Computed values

Formula	System	Functional	Remark	Result
the reaction N2H4* + Cl* → NH2NH* + HCl* on Rh(111) precovered with 6.0 Cl per nm²	1.01 nm² cell	harmonic transition-state theory on rev-vdW-DF2	this method missed its lab check on clean surfaces' barriers	log10 of the forward rate constant in s⁻¹ (200 °C, per site at unit coverages) -1.1; log10 of the forward rate constant in s⁻¹ (300 °C, per site at unit coverages) 1.5; log10 of the forward rate constant in s⁻¹ (400 °C, per site at unit coverages) 3.3; log10 of the backward rate constant in s⁻¹ (300 °C, per site at unit coverages) 7.7
surface decomposition of SiH2Cl2* to SiH2Cl* + Cl* on the Si termination of Mo3Si(110)	-	harmonic transition-state theory on optB88-vdW//rev-vdW-DF2	the same calculation in rev-vdW-DF2 missed its lab check on barriers	log10 of the forward rate constant in s⁻¹ (200 °C) 9.1; log10 of the forward rate constant in s⁻¹ (300 °C) 9.7; log10 of the forward rate constant in s⁻¹ (400 °C) 10.1; log10 of the backward rate constant in s⁻¹ (300 °C, per site at unit coverages) 9.7; log10 of the reaction probability per collision from the gas (300 °C) 0.0
CH3CH2CH3* → CH3CHCH3* + H* on the Si/Ti-terminated C54-TiSi2(131) surface (lattice parameters a < b < c)	-	harmonic transition-state theory on optB88-vdW//rev-vdW-DF2	the same calculation in rev-vdW-DF2 missed its lab check on barriers	log10 of the forward rate constant in s⁻¹ (200 °C) 4.0; log10 of the forward rate constant in s⁻¹ (300 °C) 5.4; log10 of the forward rate constant in s⁻¹ (400 °C) 6.4; log10 of the backward rate constant in s⁻¹ (300 °C, per site at unit coverages) 8.4; log10 of the reaction probability per collision from the gas (300 °C) -4.3
MoO2(C2H5)Br* dissociation to MoO2(C2H4)Br* + H* at the (110) surface of molybdenum	-	harmonic transition-state theory on optB88-vdW//rev-vdW-DF2	the same calculation in rev-vdW-DF2 missed its lab check on barriers	log10 of the forward rate constant in s⁻¹ (200 °C) 6.8; log10 of the forward rate constant in s⁻¹ (300 °C) 7.8; log10 of the forward rate constant in s⁻¹ (400 °C) 8.6; log10 of the backward rate constant in s⁻¹ (300 °C, per site at unit coverages) 2.8
the reaction Ti(CH3)CpCl2* → TiCpCl2* + CH3* on Al-terminated γ-TiAl(110)	-	harmonic transition-state theory on optB88-vdW//rev-vdW-DF2	the same calculation in rev-vdW-DF2 missed its lab check on barriers; the barrier may be far too high, as the path may not begin at the reactant's lowest pose; DFT didn't follow the whole path	log10 of the forward rate constant in s⁻¹ (200 °C) 6.4; log10 of the forward rate constant in s⁻¹ (300 °C) 7.5; log10 of the forward rate constant in s⁻¹ (400 °C) 8.3; log10 of the backward rate constant in s⁻¹ (300 °C, per site at unit coverages) 1.7
HCHO* → HCO* + H* on Ir(111) precovered with 13.6 F/nm²	slab cell with a surface area of 1.03 nm²	harmonic transition-state theory on optB88-vdW//rev-vdW-DF2	the same calculation in rev-vdW-DF2 missed its lab check on clean surfaces' barriers	log10 of the forward rate constant in s⁻¹ (200 °C) 5.6; log10 of the forward rate constant in s⁻¹ (300 °C) 6.7; log10 of the forward rate constant in s⁻¹ (400 °C) 7.6; log10 of the backward rate constant in s⁻¹ (300 °C, per site at unit coverages) 4.7
the reaction Ru(acac)3* → Ru(acac)2* + acac* on Al-terminated RuAl(100)	acac: acetylacetonate	harmonic transition-state theory on optB88-vdW//rev-vdW-DF2	the same calculation in rev-vdW-DF2 missed its lab check on barriers; the path may rise further; only an estimate, as no saddle converged	log10 of the forward rate constant in s⁻¹ (200 °C) 7.9; log10 of the forward rate constant in s⁻¹ (300 °C) 8.9; log10 of the forward rate constant in s⁻¹ (400 °C) 9.6; log10 of the backward rate constant in s⁻¹ (300 °C, per site at unit coverages) -29.0; log10 of the reaction probability per collision from the gas (300 °C) 0.0
cyclo[C(C(C)(CH3))CHCC(C)CHCH](ads) + O(ads) → cyclo[C(C(C)(CH2))CHCC(C)CHCH](ads) + OH(ads) on Ru(10-11)	-	harmonic transition-state theory on optB88-vdW//rev-vdW-DF2	the same calculation in rev-vdW-DF2 missed its lab check on barriers	log10 of the forward rate constant in s⁻¹ (200 °C, per site at unit coverages) -3.6; log10 of the forward rate constant in s⁻¹ (300 °C, per site at unit coverages) -0.8; log10 of the forward rate constant in s⁻¹ (400 °C, per site at unit coverages) 1.2; log10 of the backward rate constant in s⁻¹ (300 °C, per site at unit coverages) 5.0
step WF* + H* ⟶ HF* + W* on the W(110) slab	-	harmonic transition-state theory on rev-vdW-DF2	this method missed its lab check on barriers; probably too high; only an estimate, as no saddle converged	log10 of the forward rate constant in s⁻¹ (200 °C, per site at unit coverages) -10.7; log10 of the forward rate constant in s⁻¹ (300 °C, per site at unit coverages) -6.1; log10 of the forward rate constant in s⁻¹ (400 °C, per site at unit coverages) -2.8; log10 of the backward rate constant in s⁻¹ (300 °C, per site at unit coverages) 12.9
CH2CHCH2* → CH2CH* + CH2* reaction on nickel-terminated δ-Ni2Si(100) (axes b < a < c)	-	harmonic transition-state theory on r2SCAN+rVV10//rev-vdW-DF2	the same calculation in rev-vdW-DF2 missed its lab check on barriers	log10 of the forward rate constant in s⁻¹ (200 °C) 0.4; log10 of the forward rate constant in s⁻¹ (300 °C) 2.5; log10 of the forward rate constant in s⁻¹ (400 °C) 4.0; log10 of the backward rate constant in s⁻¹ (300 °C, per site at unit coverages) 8.7
OC(O)C(O)CC(O)O* dissociation to OC(O)CC(O)CO* + O* at the (111) surface of copper	-	harmonic transition-state theory on RPBE//rev-vdW-DF2	a lower path, on which other bonds change too, may exist	log10 of the forward rate constant in s⁻¹ (200 °C) -1.2; log10 of the forward rate constant in s⁻¹ (300 °C) 1.3; log10 of the forward rate constant in s⁻¹ (400 °C) 3.1; log10 of the backward rate constant in s⁻¹ (300 °C, per site at unit coverages) 5.9
H loss from SiHCl* to give SiCl* and H* on the Si-terminated (210) facet of TiSi (axis convention b < c < a)	-	harmonic transition-state theory on rev-vdW-DF2	this method missed its lab check on barriers	log10 of the forward rate constant in s⁻¹ (200 °C) 6.8; log10 of the forward rate constant in s⁻¹ (300 °C) 8.0; log10 of the forward rate constant in s⁻¹ (400 °C) 8.8; log10 of the backward rate constant in s⁻¹ (300 °C, per site at unit coverages) 9.4
reaction Mo((CH3)3CNH)(NH3)* → Mo((CH3)3CNH)(NH2)* + H* on Mo/N-terminated β-Mo2N(001)	-	harmonic transition-state theory on RPBE//rev-vdW-DF2	the program warned about an electronic state	log10 of the forward rate constant in s⁻¹ (200 °C) 6.1; log10 of the forward rate constant in s⁻¹ (300 °C) 7.2; log10 of the forward rate constant in s⁻¹ (400 °C) 8.0; log10 of the backward rate constant in s⁻¹ (300 °C, per site at unit coverages) -1.4
reaction between surface-bound Ta(NH2)I and one hydrogen adatom to give Ta(NH2) and HI, both adsorbed, on the N-terminated (10-11) face of epsilon-phase TaN	-	harmonic transition-state theory on r2SCAN+rVV10//rev-vdW-DF2	the same calculation in rev-vdW-DF2 missed its lab check on barriers; only an estimate, as no saddle converged	log10 of the forward rate constant in s⁻¹ (200 °C, per site at unit coverages) -15.2; log10 of the forward rate constant in s⁻¹ (300 °C, per site at unit coverages) -10.1; log10 of the forward rate constant in s⁻¹ (400 °C, per site at unit coverages) -6.5; log10 of the backward rate constant in s⁻¹ (300 °C, per site at unit coverages) 13.1
reaction HCl* → Cl* + H* on Si-terminated tetragonal MoSi2(112) precovered with 3.2 CH per nm²	slab cell with a surface area of 1.24 nm²	harmonic transition-state theory on rev-vdW-DF2	this method missed its lab check on clean surfaces' barriers	log10 of the forward rate constant in s⁻¹ (200 °C) 11.9; log10 of the forward rate constant in s⁻¹ (300 °C) 11.8; log10 of the forward rate constant in s⁻¹ (400 °C) 11.8; log10 of the backward rate constant in s⁻¹ (300 °C, per site at unit coverages) -5.3
reaction Ni(acac)2* → Ni(acac)* + acac* on Ni/Si-terminated NiSi(111)	acac: acetylacetonate	harmonic transition-state theory on r2SCAN+rVV10//rev-vdW-DF2	the same calculation in rev-vdW-DF2 missed its lab check on barriers; an adsorbed state has a lower form, perhaps behind a barrier; DFT didn't follow the whole path	log10 of the forward rate constant in s⁻¹ (200 °C) 13.0; log10 of the forward rate constant in s⁻¹ (300 °C) 13.1; log10 of the forward rate constant in s⁻¹ (400 °C) 13.1
scission of surface-bound CHCC into surface-bound CH and C2 on the Al/Rh termination of RhAl(110)	-	harmonic transition-state theory on r2SCAN+rVV10//rev-vdW-DF2	the same calculation in rev-vdW-DF2 missed its lab check on barriers	log10 of the forward rate constant in s⁻¹ (200 °C) -1.0; log10 of the forward rate constant in s⁻¹ (300 °C) 1.4; log10 of the forward rate constant in s⁻¹ (400 °C) 3.2; log10 of the backward rate constant in s⁻¹ (300 °C, per site at unit coverages) 2.0
*Nb(CH3O)5 → *Nb(CH3O)4 + *CH3O on the Si-terminated (10-12) facet of NbSi2	-	harmonic transition-state theory on RPBE//rev-vdW-DF2	the saddle has no imaginary mode on a rigid slab	log10 of the forward rate constant in s⁻¹ (200 °C) 13.0; log10 of the forward rate constant in s⁻¹ (300 °C) 13.1; log10 of the forward rate constant in s⁻¹ (400 °C) 13.1; log10 of the backward rate constant in s⁻¹ (300 °C, per site at unit coverages) 5.8; log10 of the reaction probability per collision from the gas (300 °C) -9.6
AlHBr* → AlH* + Br* on Al/Sc-terminated Al3Sc(111)	-	harmonic transition-state theory on optB88-vdW//rev-vdW-DF2	the same calculation in rev-vdW-DF2 missed its lab check on barriers	log10 of the forward rate constant in s⁻¹ (200 °C) 10.6; log10 of the forward rate constant in s⁻¹ (300 °C) 11.0; log10 of the forward rate constant in s⁻¹ (400 °C) 11.3; log10 of the backward rate constant in s⁻¹ (300 °C, per site at unit coverages) 10.4
SiFI* → SiF* + I* on Co/Si-terminated CoSi(100)	-	harmonic transition-state theory on r2SCAN+rVV10//rev-vdW-DF2	the same calculation in rev-vdW-DF2 missed its lab check on barriers; the slab's lower magnetic state isn't used	log10 of the forward rate constant in s⁻¹ (200 °C) 10.1; log10 of the forward rate constant in s⁻¹ (300 °C) 10.5; log10 of the forward rate constant in s⁻¹ (400 °C) 10.8; log10 of the backward rate constant in s⁻¹ (300 °C, per site at unit coverages) 11.9
reaction Hf(HN(CH3)2)(N(CH3)2)2(NH)* → Hf(N(CH3)2)2(NH)* + HN(CH3)2* on Hf/N-terminated HfN(100)	-	harmonic transition-state theory on optB88-vdW//rev-vdW-DF2	the same calculation in rev-vdW-DF2 missed its lab check on barriers; the program warned about an electronic state	log10 of the forward rate constant in s⁻¹ (200 °C) 1.3; log10 of the forward rate constant in s⁻¹ (300 °C) 3.4; log10 of the forward rate constant in s⁻¹ (400 °C) 4.8; log10 of the backward rate constant in s⁻¹ (300 °C, per site at unit coverages) 3.5
reaction AlH2(iPr-amd)* → AlH2* + iPr-amd* on Al-terminated θ-CuAl2(001)	iPr-amd: N,N'-diisopropylacetamidinate	harmonic transition-state theory on RPBE//rev-vdW-DF2	the barrier may be too low, as DFT didn't follow the whole path; DFT didn't follow the whole path; the reactant is unbound in this method, so this means little	log10 of the forward rate constant in s⁻¹ (200 °C) 8.0; log10 of the forward rate constant in s⁻¹ (300 °C) 9.1; log10 of the forward rate constant in s⁻¹ (400 °C) 9.9
surface reaction SiCl3F* → SiCl3* + F* on the Si-terminated IrSi(011) surface (axes b < a < c)	-	harmonic transition-state theory on RPBE//rev-vdW-DF2	the path may rise further; only an estimate, as no saddle converged; further bonds break past the saddle; the reactant is unbound in this method, so this means little	log10 of the forward rate constant in s⁻¹ (200 °C) 1.2; log10 of the forward rate constant in s⁻¹ (300 °C) 3.1; log10 of the forward rate constant in s⁻¹ (400 °C) 4.5
Al(N(CH3)2)* → Al* + N(CH3)2* on Al-terminated Al3Ta(110)	-	harmonic transition-state theory on optB88-vdW//rev-vdW-DF2	the same calculation in rev-vdW-DF2 missed its lab check on barriers	log10 of the forward rate constant in s⁻¹ (200 °C) 10.3; log10 of the forward rate constant in s⁻¹ (300 °C) 11.0; log10 of the forward rate constant in s⁻¹ (400 °C) 11.4; log10 of the backward rate constant in s⁻¹ (300 °C, per site at unit coverages) 7.3
reaction BOCH(CH2N(CH3)2)(CH3)* → dmap* + B* on Ni(111)	dmap: 1-dimethylamino-2-propoxide	harmonic transition-state theory on RPBE//rev-vdW-DF2	-	log10 of the forward rate constant in s⁻¹ (200 °C) -14.9; log10 of the forward rate constant in s⁻¹ (300 °C) -10.1; log10 of the forward rate constant in s⁻¹ (400 °C) -6.7; log10 of the backward rate constant in s⁻¹ (300 °C, per site at unit coverages) 5.1
the reaction SiF2CH3* → CH3* + SiF2* on Si-terminated MnP-type RhSi(011) (axes b < a < c)	-	harmonic transition-state theory on r2SCAN+rVV10//rev-vdW-DF2	the same calculation in rev-vdW-DF2 missed its lab check on barriers	log10 of the forward rate constant in s⁻¹ (200 °C) 6.6; log10 of the forward rate constant in s⁻¹ (300 °C) 7.6; log10 of the forward rate constant in s⁻¹ (400 °C) 8.3; log10 of the backward rate constant in s⁻¹ (300 °C, per site at unit coverages) 3.2
decomposition of adsorbed Ti(N(CH3)2) to an adsorbed Ti atom and adsorbed N(CH3)2 on the Al-terminated (110) surface of Al3Ti	-	harmonic transition-state theory on r2SCAN+rVV10//rev-vdW-DF2	the same calculation in rev-vdW-DF2 missed its lab check on barriers; the program warned about an electronic state	log10 of the forward rate constant in s⁻¹ (200 °C) 2.8; log10 of the forward rate constant in s⁻¹ (300 °C) 4.5; log10 of the forward rate constant in s⁻¹ (400 °C) 5.8; log10 of the backward rate constant in s⁻¹ (300 °C, per site at unit coverages) 9.1
splitting of surface-bound NH into adsorbed hydrogen and nitrogen atoms on Si-terminated TaSi2(10-12)	-	harmonic transition-state theory on rev-vdW-DF2	this method missed its lab check on barriers; the surface itself rearranges	log10 of the forward rate constant in s⁻¹ (200 °C) -0.7; log10 of the forward rate constant in s⁻¹ (300 °C) 1.7; log10 of the forward rate constant in s⁻¹ (400 °C) 3.4; log10 of the backward rate constant in s⁻¹ (300 °C, per site at unit coverages) 2.6
NH2CH2CH2N* → NHCH2CH2N* + H* on Al/Ni-terminated NiAl(110)	-	harmonic transition-state theory on r2SCAN+rVV10//rev-vdW-DF2	the same calculation in rev-vdW-DF2 missed its lab check on barriers	log10 of the forward rate constant in s⁻¹ (200 °C) 3.4; log10 of the forward rate constant in s⁻¹ (300 °C) 5.1; log10 of the forward rate constant in s⁻¹ (400 °C) 6.3; log10 of the backward rate constant in s⁻¹ (300 °C, per site at unit coverages) 3.8